Calculated properties

When a (110)-oriented surface of Mn4Fe2PtNi3 (P4mm) (4.0 Å thin film) is calculated with WC (remark: doubtful: it includes the strain energy of another functional's geometry), the specific surface energy is 2.5 J/m². We ran LDA on CdBiO3 (R3) and found that its calculated E_gap is 0.7 eV.